First-principles data

formula, system, method, remark, result
Ru(cyclo[CCHCHCHCH])Cp adsorbed on Ru(0001), -, optB88-vdW//rev-vdW-DF2, the same calculation in rev-vdW-DF2 missed its lab check, "energy of formation from Ru(s), CH4(g) and H2(g) 9.07 eV"
"H adatom on F-precovered, Al-terminated RuAl(100) (13.0 F/nm²)", simulation cell of 1.07 nm² in the surface plane, rev-vdW-DF2, this method missed its lab check on clean surfaces; the surface itself rearranges, formation energy w.r.t. H2 gas -0.38 eV; ΔE_ads relative to the clean surface (positive = weaker adsorption) -0.18 eV
ScBr adsorbed on Al/Sc-terminated Al3Sc(111) precovered with 13.8 Al per nm², 1.16 nm² cell, optB88-vdW//rev-vdW-DF2, the same calculation in rev-vdW-DF2 missed its lab check on clean surfaces, "energy of formation from Sc(s), HBr(g) and H2(g) -2.04 eV; ΔE_ads relative to the clean surface (positive = weaker adsorption) 0.40 eV"
OBO adsorbed on Mo(321), -, rev-vdW-DF2, this method missed its lab check, "formation energy relative to H2O(g), BH3(g) and H2(g) -4.89 eV"
EtCp adsorbed on Rh(211), -, RPBE//rev-vdW-DF2, the same calculation in rev-vdW-DF2 missed its lab check, formation energy referenced to gas-phase CH4 and H2 6.85 eV
CNH adsorbed on Mo/Si-terminated tetragonal MoSi2(110), -, rev-vdW-DF2, this method missed its lab check, "formation energy relative to CH4(g), NH3(g) and H2(g) 1.59 eV"
H_i near the a-HfO2/a-InGaZnO4 interface, "host a-HfO2, depth from interface 1: 1.3 Å, bonded neighbors: 1 O at q = +1, 2 Hf at q = -1, Fermi level: VBM of a-InGaZnO4, reservoir: H2 molecules", HISS, one site in one model; not checked against measurements, defect formation energy in charge state +1 -4.08 eV
chlorine substituting for oxygen in amorphous indium gallium oxide with In:Ga = 1:5, "O site initially coordinated by four Ga (1.89, 1.93, 2.06, 2.28 Å), Fermi level at the CBM, chemical potentials from ½Cl2 and ½O2", HSE06 hybrid DFT, a learned potential made the glass; not checked against measurements; one site in one model; includes a lasting rearrangement of the glass; a lower form of another sort isn't counted, formation energy in charge state +1 2.00 eV